Computed values

crystal	space group	system	method	remark	result
α-Al2O3	R-3c	Au on Al's site, charge -1, spin 1/2, about C1 symmetry, nucleus: O with 3 Al at 1.80 to 1.94 Å and 1 Au at 2.05 Å, 2.05 Å from the atom with the most spin	DD-PBE0 on HSE06 geometries	-	isotropic hyperfine parameter a for ¹⁷O -50.8 MHz; anisotropic ¹⁷O hyperfine coupling constant b (A∥ = a + 2b) -20.5 MHz; Voronoi atomic spin population ρ 0.111 electrons
monoclinic HfO2	P21/c	N on O's site next to Sr on Hf's site, charge +2, spin 1/2, on the O site with 3 Hf at a mean 2.08 Å, about C1 symmetry, nucleus: O with 1 N at 1.38 Å and 3 Hf at 2.24 to 2.37 Å, 1.38 Å from the atom with the most spin	r2SCAN on HSE06 geometries	in a test radical the isotropic part was over 25% off the all-electron value	isotropic hyperfine parameter a for ¹⁷O -21.7 MHz; anisotropic ¹⁷O hyperfine coupling constant b (A∥ = a + 2b) -20.5 MHz
monoclinic ZrO2	P21/c	Nb on Zr's site next to interstitial H, charge +1, spin 1/2, about C1 symmetry, nucleus: O with 1 H at 1.93 Å, 1 Nb at 2.05 Å and 2 Zr at 2.10 to 2.16 Å, 2.05 Å from the atom with the most spin	PBEsol on HSE06 geometries	-	isotropic hyperfine parameter a for ¹⁷O 3.69 MHz; anisotropic ¹⁷O hyperfine coupling constant b (A∥ = a + 2b) -3.10 MHz; ¹⁷O NQCC -1.46 MHz; Voronoi atomic spin population ρ 0.032 electrons
ordered Hf0.5Zr0.5O2	Pc, no. 7	substitutional lanthanum on the zirconium site complexed with substitutional fluorine on the oxygen site (La_Zr–F_O), polar orthorhombic phase, Hf and Zr in alternate (001) planes, charge -1, spin 1/2, on the O site with 1 Hf and 2 Zr at a mean 2.11 Å, about C1 symmetry, nucleus: O with 2 Zr at 2.01 to 2.21 Å and 1 Hf at 2.08 Å, 2.21 Å from the atom with the most spin	DFT-HSE06	this charge is never the stable one	isotropic hyperfine parameter a for ¹⁷O -4.01 MHz; anisotropic ¹⁷O hyperfine coupling constant b (A∥ = a + 2b) -3.45 MHz; ¹⁷O NQCC 1.91 MHz; EFG asymmetry (Vxx − Vyy)/Vzz 0.38; Voronoi atomic spin population ρ 0.053 electrons; local p-channel spin population (PAW-sphere projection) 0.010 electrons